bare Ru(0001) surface, methoxo(methyl)bis(methylcyclopentadienyl)hafnium adsorbed on a full inhibitor layer of butanal (bound by butanal → C4H7O* + ½ H2; 3.8 per nm²), supercell area of 1.57 nm² by transition-state theory on r²SCAN+rVV10 (remark: not checked against measurements; with estimated vibrations) => Arrhenius Ea for molecular desorption at 250 °C 0.73 eV, log10 of the pre-exponential for desorption of the adsorbed molecule without reaction, in s⁻¹, at 250 °C 18.8, log10 of the molecular desorption rate constant in s⁻¹ at 150 °C 10.0, log10 of the molecular desorption rate constant in s⁻¹ at 250 °C 11.7, log10 of the molecular desorption rate constant in s⁻¹ at 350 °C 12.8
bare TiN(100) surface, (1-ethyl-1,4-cyclohexadiene)(ethylbenzene)ruthenium adsorbed on a full inhibitor layer of butanal (bound by butanal → C4H7O* + ½ H2; 5.6 per nm²), less one molecule per cell,, supercell area of 1.78 nm² by r²SCAN+rVV10 => d(C_mol···H_inh), shortest 2.63 Å, vertical distance of the precursor's Ru above the undisturbed layer's highest heavy atom 1.5 Å, adsorbate net charge from Bader analysis 0.01 e
fluorinated (-111) surface of monoclinic ZrO2 with 18.0 F atoms per nm², ligand transfer F* + AlCl(CH3)2 → Cl* + AlF(CH3)2, which hands Cl to a top Zr atom (originally bonded to 5 F and 3 O), cell area 1.33 nm² by r²SCAN+rVV10 (remark: this method missed its lab check on barriers; a higher saddle may lie on the way; the barrier may be largely the molecule's release from another site; the starting site has a lower form; the surface is metastable, as it has a lower form) => ΔE‡ relative to the adsorbed state 0.79 eV, ETS relative to the separated reactants -0.67 eV, reverse barrier from the adsorbed products 0.75 eV
reaction Co(iPr-amd)2* → Co(CH3CH(CH2)NC(CH3)NCH(CH3)CH3)(iPr-amd)* + H* on Co(0001), iPr-amd: N,N'-diisopropylacetamidinate by harmonic transition-state theory on optB88-vdW//rev-vdW-DF2 (remark: the same calculation in rev-vdW-DF2 missed its lab check on barriers) => log10 of the forward rate constant in s⁻¹ at 200 °C 1.1, log10 of the forward rate constant in s⁻¹ at 300 °C 2.8, log10 of the forward rate constant in s⁻¹ at 400 °C 4.0, log₁₀(k_−1/s⁻¹), reverse step, per site with θ = 1 for each reacting adsorbate, T = 300 °C 0.3, log10 of the reactive sticking coefficient at 300 °C 0.0
gaseous MgH(OMe), name: hydrido(methoxo)magnesium by ωB97M-V//ωB97X-D3(BJ) (remark: not checked against measurements) => IE_v 9.62 eV, adiabatic ionization energy 9.11 eV, EA_ad 0.07 eV, vertical detachment energy of the anion 0.63 eV
α-cristobalite SiO2(101) with 4.9 single silanols per nm², Si atom (in C3H7O2Si; bonded to O and 2 C, and to O of the surface) of the adsorbed product of the step O-SiMe2(NMe2)* + HCOOH → O-SiMe2(O2CH)* + HNMe2 (earlier: SiMe2(NMe2)2 binds at O-H and loses NMe2 as HNMe2), coverage 0.61 per nm² by HSE06 ΔSCF on r²SCAN+rVV10 geometries (remark: its lab check passed, but had no case like this; the product may have lower forms) => Si 2p3/2 BE (vs. E_vac of the adsorbate-free surface, one-point calibration to experiment) 107.94 eV, ΔBE(Si 2p3/2) vs. the substrate peak -0.76 eV
OH- and H-passivated Si(100)-2×1 (one of each per dimer, OH lining one side of the row and H the other), reacted SF6 (split into F4S (with no bond to the surface) and 2 × F (on Si)), adsorbate coverage of 0.85 per nm² by r²SCAN on r²SCAN+rVV10 geometries (remark: other products may be lower) => change in the vacuum energy level from the adsorbate-free to the adsorbate-covered surface 0.45 eV
M-phase (P21/c) Hf0.5Zr0.5O2 (010) film with 8 layers of metal ions and vacuum on both sides, alternating Hf and Zr planes, bare surfaces by HSE06 on r²SCAN+rVV10 geometries (remark: not checked against measurements; the k-mesh can miss a band edge) => ionisation energy I measured to the upper of the slab's two vacuum levels 8.96 eV, ionization energy (IE) on the side with the lower vacuum energy 8.92 eV, electron affinity (E_vac − EC), higher-E_vac face 3.79 eV, electron affinity (E_vac − EC), lower-E_vac surface 3.76 eV, theoretical bandgap (counting any surface states) 5.16 eV
Si cluster model SiH2(OH)-SiH(SiH3)2 undergoing Si-Si oxidation by aqueous peroxyacetic acid, extra explicit H2O: 3, etchant: 1 mol/L, reaction type: multistep oxidation by r²SCAN-D4/SMD//B3LYP-D4 (remark: this method missed its lab check; the change with temperature is unreliable) => decadic logarithm of the Eyring–Polanyi rate per bond in s⁻¹ at 80 °C with etchant at 1 mol dm⁻³ 2.7
the reaction Mo(PhMe)2(g) + 14 H2O2(g) → Mo(s) + 14 CO2(g) + 22 H2(g) by CCSD(T) with measured sublimation enthalpies => 298 K reaction enthalpy -39.62 eV
initially bare CoSi2(111), ending in a Si-Co-Si trilayer, after adsorbing 0.9 F per nm², reaction HF(g) → F(surface) + 1/2 H2(g), cell area 1.10 nm² by rev-vdW-DF2//r²SCAN+rVV10 (remark: not checked against measurements) => integral reaction energy at this coverage, averaged from zero coverage -1.05 eV
InGaZnO4 in a low-density amorphous state at 5.24 g/cm³, Zn atom (bonded to 4 O; 3.60 Å from the defect) at an O vacancy holding two H (charge 0; as two H on metals; the missing O was bonded to 1 In, 1 Ga and 1 Zn; nearest metals Ga at 1.7 Å, Zn at 1.8 Å, In at 2.7 Å, Zn at 2.8 Å and In at 3.5 Å) by HSE06 on r²SCAN geometries (remark: such values missed their lab check; a learned potential made the glass) => ⁶⁷Zn quadrupole coupling constant (C_Q) 40.6 MHz
gas-phase EI fragmentation pathway CoOBr2 + e⁻ → CoBr2 + O⁺ + 2e⁻ by ωB97M-V//ωB97X-D3(BJ) (remark: not checked against measurements; unsure, as CCSD(T) disagrees) => 0 K thermochemical threshold energy 15.15 eV
an N vacancy near the interface of pseudomorphic Al0.25Ga0.75N on GaN(0001), 4.1 Å into the Al0.25Ga0.75N from interface 2, the N face, (000-1), of GaN against Al0.25Ga0.75N, at a site bonded to 1 Al + 3 Ga by TASK (remark: one site in one model; shallow levels aren't counted) => energetically favoured charge state with EF at the top of the GaN valence band 1 e, q(EF = E_CBM), GaN -1 e
amorphous In-Ga-O with In:Ga = 1:1, Ga atom (bonded to 5 O; to 4 O without the defect; 3.49 Å from the defect) at interstitial H (charge -1; as H on metal; nearest metals In at 1.7 Å, In at 2.0 Å, Ga at 3.2 Å, Ga at 3.5 Å and In at 3.5 Å) by HSE06 on r²SCAN geometries (remark: such values missed their lab check; a learned potential made the glass; usually not the lowest form at this charge; includes a lasting rearrangement of the glass) => ⁷¹Ga NMR quadrupolar coupling parameter C_Q -9.5 MHz
aqueous conversion of [BiCl(OH)(H2O)4]⁺ (pentagonal pyramidal, singlet) to [BiCl(OH)(H2O)3]⁺ (square pyramidal, singlet), balanced with H2O(l) by ωB97M-V/SMD//B3LYP-D4 with no outer waters (remark: not checked against measurements) => standard ΔG at 25 °C -8.0 kJ/mol